alpha-Mg3Sb2, temperature: 900, bands: hse06, carriers: holes, doping: 19 by r2SCAN's bands fitted to HSE06's (with spin-orbit coupling) -> E_g of the adopted band structure in HSE06 with spin-orbit interaction 0.48 eV
ordered W0.5Mo0.5TeSe (space group P-6m2, hexagonal) by hybrid DFT (HSE06) -> theoretical E_g^dir 1.11 eV
F6MgMnNi (space group P21/c, monoclinic) by r2SCAN+U -> enthalpy of formation -3.03 eV/atom
O3TiV(10-14) surface (space group R-3, rhombohedral) by r2SCAN+U -> VBM depth below vacuum 4.41 eV
Br2SbSc2 (space group P-3m1, trigonal) by DFT (r2SCAN) -> enthalpy of formation -1.51 eV/atom
Ba2CuNi2 (space group P63mc, hexagonal) by anisotropic Eliashberg theory in r2SCAN -> superconducting transition temperature from anisotropic Eliashberg theory in r2SCAN, including any correction for spin-orbit coupling 0.0 K
Ni11O12 (space group P-3m1, trigonal) by DFT (r2SCAN) -> enthalpy of formation -1.12 eV/atom
GdIr3O6 (space group C2/m, monoclinic) by DFT (r2SCAN) (remark: the magnetic order is undecided) -> magnetic moment per atom 0.70 μB/atom
IrS2SeY (space group Pnma, orthorhombic) by HSE06+D3 (remark: without LO-TO splitting) -> highest-frequency Γ mode without LO–TO splitting 401 cm^-1
CN2NbTi2 (space group P63mc, hexagonal) by DFT (PBEsol) -> magnetic moment per atom 0.00 μB/atom
CuOTl (space group C2/c, monoclinic) by r2SCAN+U -> cell volume per atom 19.8 Å3/atom
AlF2H(010) surface (space group C2/c, monoclinic) by DFT (r2SCAN) -> γ_surf 0.63 J/m2
Zn3Ga4N6 (space group Pnnm) by DFT (r2SCAN) -> density 5.46 g/cc, energy above the convex hull of competing phases 59 meV atom⁻¹, cohesive energy 3.78 eV/atom
PbGeTe2 (space group R3m) by r2SCAN+rVV10 -> density 7.26 g/cc, energy above the convex hull of competing phases 44 meV atom⁻¹, cohesive energy 3.28 eV/atom
Mn3NbO8 (space group C2/m, monoclinic) by hybrid DFT (HSE06) -> theoretical band gap 1.39 eV
Ga9Sb13 (space group Amm2, orthorhombic) by r2SCAN+rVV10 -> density 5.57 g/cc, energy above the convex hull of competing phases 39 meV atom⁻¹, cohesive energy 3.02 eV/atom
Ni2PdSn4 (space group R-3m, rhombohedral) by DFT (r2SCAN) -> modulus of elasticity in shear 49 GPa, modulus of elasticity 129 GPa
F3NO (space group Cc, monoclinic) by hybrid DFT (HSE06) -> theoretical E_g^dir 7.64 eV
AlBa3FO4(112) surface (space group I4/mcm, tetragonal) by DFT (r2SCAN) -> VBM depth below vacuum 2.87 eV
N3ScZr2 (space group P-3m1, trigonal) by isotropic Eliashberg theory in r2SCAN -> isotropic Eliashberg T_c 8.1 K
beta-InSe (space group P63/mmc, hexagonal) by HSE06+D3 -> cell volume per atom 28.3 Å3/atom
FGa4O7Zn2 (space group R3m, rhombohedral) by DFT (r2SCAN) -> transparency bandwidth above the lowest plasmon energy 4.07 eV, hyperbolic bandwidth 0.00 eV, C* value in CIELAB colour space 34, CIELAB L* 12, CIELAB a* 32, b* (yellowness/blueness) -13
Ge3MgTe4 (space group R3m, rhombohedral), temperature: 600, bands: hse06, carriers: holes, doping: 19 by phonons at Γ and the response to a field (r2SCAN+rVV10) -> low-frequency dielectric constant used as input to AMSET 104.0, ħω_po 19 meV
Zr6RuOs2 (space group I4/mmm) by revTPSS -> magnetic moment per atom 0.00 μB/atom